Computed values

| compound | space group | case | theory | remark | ²⁹Si isotropic hyperfine coupling constant [MHz] | axial spin-dipolar term b of the ²⁹Si A-tensor (A∥ = a_iso + 2b) [MHz] |
|---|---|---|---|---|---|---|
| c-silicon | - | Pt(Si) defect, charge +1, spin 1/2, about C3v symmetry, nucleus: Si with 4 Si at 2.35 to 2.36 Å, 5.88 Å from the atom with the most spin, mean of 3 alike | PBEsol on HSE06 geometries | the isotropic part lacks core polarization | -4.58 | -1.46 |
| 4H-silicon carbide | P6_3mc | Si(i) defect, 4H polytype, charge +3, spin 1/2, about C3v symmetry, nucleus: Si with 3 C at 1.83 Å and 6 Si at 2.36 to 2.37 Å, part of the defect and with the most spin | r²SCAN on HSE06 geometries | this charge is never the stable one; the isotropic part lacks core polarization | -1035 | -39.8 |